We ran DFT (PBE) on the (110) surface of L10 NiFe (P4/mmm) (7.1 Å film) and found that its surface energy is 2.4 J/m2.